Calculated properties

Calculations on a Hf atom (bonded to 6 O at 2.02 to 2.29 Å; 2.2 Å from the defect's centre; 5.0 Å into the amorphous HfO2 from the interface) at an O vacancy (charge +2; 5.8 Å into the amorphous HfO2 from the interface) in a stack of HfO2 on InGa3Zn2O8 (both amorphous) with PBEsol ΔSCF on HSE06 geometries (remark: atoms' shifts narrowly missed their lab check; one small model of the interface; the frozen core made Hf's shifts 21% too large in test molecules) yield a Hf 4f chemical shift relative to the same atom in the absence of the defect of 0.49 eV, an initial-state contribution to the Hf 4f core-level shift relative to the same atom without the defect of 0.46 eV and a final-state contribution to the Hf 4f core-level shift relative to the same atom without the defect of 0.03 eV.
With r²SCAN ΔSCF, we obtain for the N_i defect in m-HfO2 (charge -1, on the O site with 3 Hf at 2.04 to 2.14 Å, atom: Hf with 1 N at 2.09 Å and 7 O at 2.10 to 2.30 Å, 2.1 Å from the defect) (remark: such values missed their lab check, which had only other elements; the frozen core may make Hf's shifts 10 to 20% too large) a Hf 4f core-level shift relative to the perfect crystal of -0.54 eV, an initial-state term of ΔEB(Hf 4f) (defective minus perfect crystal) of -0.41 eV and a screening contribution to the Hf 4f binding-energy shift with respect to the pristine crystal of -0.13 eV.